Computed values

Compound	System	Method	Remark	ΔE_ads relative to the clean surface (positive = weaker adsorption) [eV]
TiI4 adsorbed on Al-terminated Al3Ti(110) precovered with 7.1 CH3 per nm²	1.4 nm² cell	optB88-vdW//rev-vdW-DF2	the same calculation in rev-vdW-DF2 missed its lab check on clean surfaces; the layer has a lower arrangement that the search missed; the search may have missed a lower arrangement of the layer; the layer is metastable; it binds differently on the clean surface	1.79
Co(iPr-amd)2 adsorbed on Si-terminated CoSi2(111) precovered with 2.0 N(CH3)2 per nm²	1.49 nm² cell, iPr-amd: N,N'-diisopropylacetamidinate	r²SCAN+rVV10//rev-vdW-DF2	the same calculation in rev-vdW-DF2 missed its lab check on clean surfaces; may be bound too weakly, as this method favours another spin; it binds differently on the clean surface	1.74
AlH(CH3)2 adsorbed on the CH3-precovered (7.9 nm⁻²), Al/Rh-terminated RhAl(110) surface	surface cell area 1.01 nm²	r²SCAN+rVV10//rev-vdW-DF2	the same calculation in rev-vdW-DF2 missed its lab check on clean surfaces; a bond is so stretched that an adsorbate may be little more than its pieces; it binds differently on the clean surface	2.10
oxygen adatom on the (10-15) face of ruthenium with a pre-existing adlayer of 1.8 2,4-pentanedionate ligands per nm²	1.69 nm² cell, acac: acetylacetonate	RPBE//rev-vdW-DF2	the same calculation in rev-vdW-DF2 missed its lab check on clean surfaces; the clean surface's cell may differ in width	-0.17
CH2OH adsorbed on the (111) surface of Ir precovered with 2.5 Me-amd per nm²	1.61 nm² cell, Me-amd: N,N'-dimethylacetamidinate	optB88-vdW//rev-vdW-DF2	the same calculation in rev-vdW-DF2 missed its lab check on clean surfaces; the clean surface's cell may differ in width	0.12
SiH3SiHSiH3 adsorbed on Si-terminated MnP-type RhSi(011) (axes b < a < c) precovered with 8.8 Cl per nm²	surface cell area 1.58 nm²	RPBE//rev-vdW-DF2	the same calculation in rev-vdW-DF2 missed its lab check on clean surfaces; an adsorbed state may be short-lived; an adsorbate has partly split	1.10
TiI4/I-covered γ-TiAl(110) (Al-terminated, 6.6 I/nm²)	surface cell area 1.37 nm²	r²SCAN+rVV10//rev-vdW-DF2	the same calculation in rev-vdW-DF2 missed its lab check on clean surfaces; the surface itself rearranges; the energy of spin polarization is rev-vdW-DF2's; may include a further rebuilding of the surface; the slab's lower magnetic state isn't used; it binds differently on the clean surface	0.38
H2 adsorbed on Si-terminated PtSi(011) (axes b < a < c) precovered with 6.3 Cl per nm²	1.58 nm² cell	optB88-vdW//rev-vdW-DF2	the same calculation in rev-vdW-DF2 missed its lab check on clean surfaces; an adsorbed state may be short-lived	0.00